Computed values

According to r2SCAN meta-GGA, CuIrHf (space group Cmcm) (-2.25% (010) biaxial strain, out-of-plane dimension fixed) has a mean distance to the nearest neighbour of 2.567 Å, a shortest distance from Hf to its first shell of neighbours of 2.674 Å and a longest distance from Hf to its first shell of neighbours of 3.284 Å.

According to r2SCAN+D3(BJ)-ATM, PtSrO3 (space group Cmcm) has a mean electron mass of 1.31 electron masses.